| Formula | System | Theory | Remark | Result |
|---|---|---|---|---|
| (101) surface of α-cristobalite SiO₂ with a single-silanol density of 4.9 nm⁻² | etch step (*O)3TiF + HF(g) + H2O(g) → (*O)2TiF2···*OH + H2O(g) (HF adding across the Ti-O back bond, with H2O as the proton's relay; Ti in place of the reacting Si atom), 1.63 nm² slab model | RPBE//r2SCAN+rVV10 | r2SCAN+rVV10 missed its lab check on barriers; a lower adsorbed state, with the proton already passed, may exist | activation barrier (from the adsorbed state) 0.26 eV |
| (001)-(2×1) surface of Si, clean away from the reaction site | reaction SiH2Cl* → SiHCl* + H* (decomposition of an adsorbed fragment; the group's H moves to a surface Si atom that is three or more bonds from its site, and its Si atom bonds to a surface Si atom that is two bonds from its site) at the two atoms of one dimer (Si-SiH2Cl and Si-Cl), lateral cell area of 2.36 nm² | r2SCAN+rVV10 | this method missed its lab check on barriers; a bare dimer is flat rather than buckled in some state; a spin crossing wasn't calculated | activation barrier 0.91 eV; reverse barrier 1.58 eV |